DFT results

| compound | system | functional | remark | result |
|---|---|---|---|---|
| zinc-blende SiC (3C, F-43m) with 3.12% Bi substitution on the C sublattice (1.5×10²¹ dopants/cm³) | periodic array of neutral dopants, at the undoped r2SCAN lattice, no spin-orbit coupling | TASK on r2SCAN geometries | not checked against measurements | electron Fermi energy (EF − Ec) from the unperturbed host band structure at the same carrier concentration 0.688 eV; density of states at the Fermi energy for a rigid-band model of the pristine host with equal electron density 3.7e+21 per eV per cm³ |
| freestanding ZrO2 membrane with (001) faces and 6 cation layers, derived from the polar oIII polymorph (Pca2_1) | polar axis c, with 1 × (F⁻ added on the positive face and O replaced by F on the negative face) per 27 Å² cell | r2SCAN+rVV10 | not checked against measurements | average Bader charge on the cations of cation plane 1, counting from the surface with positive polarization charge 2.65 e; average Bader charge on the cations of cation plane 2, counting from the surface with positive polarization charge 2.68 e; average Bader charge on the cations of cation plane 3, counting from the surface with positive polarization charge 2.68 e; average Bader charge on the cations of cation plane 4, counting from the surface with positive polarization charge 2.68 e; average Bader charge on the cations of cation plane 5, counting from the surface with positive polarization charge 2.68 e; average Bader charge on the cations of cation plane 6, counting from the surface with positive polarization charge 2.65 e |
| gaseous Sc | name: scandium atom | ωB97M-V//ωB97X-D3(BJ) | not checked against measurements | adiabatic ionization potential 6.47 eV |
| uncovered W(110) surface | reaction TiCl4 → TiCl3* + Cl* (dissociative adsorption), 1.13 nm² cell | rev-vdW-DF2//r2SCAN+rVV10 | not checked against measurements | ΔE_rxn from the separated reactants to the product, at the most favourable site found -3.35 eV |